DFT results

crystal  space group  method  bulk modulus B [GPa]  observed
Ca2Ag2InV3O12  Cc  r2SCAN  82  -
1T-MoS2  P-3m1  r²SCAN+rVV10  52  MoS2 (P63/mmc): bulk modulus = 53.4 GPa
RbThSnP3  Cmcm  r²SCAN+rVV10  28  -
Cs6InGaNb8W8O48  P1  r²SCAN+U  99  -
Na20CoMo9O40  I-4  r²SCAN+U  60  -
Ta4PtC4  I4/m  PBEsol  248  -
Mg5O4F2  P-3m1  r2SCAN  77  -
Ti20V3O48  Cm  r²SCAN+U  193  -
CsPdRh2Te6  P-31m  r2SCAN  39  -
BaPb3S4  Pm-3m  r²SCAN+rVV10  56  -
Rb2SiBr4  P21/m  r2SCAN  10  -
BaTe2O7  P212121  r2SCAN  77  -
KLa2AsSe2  P-3m1  r²SCAN+rVV10  44  -
NiGe(OH)6  P-1  r²SCAN+U  92  -
In4Se3S3  P3m1  r²SCAN+rVV10  37  -
Na2Si2O5  P21/c  r2SCAN  49  -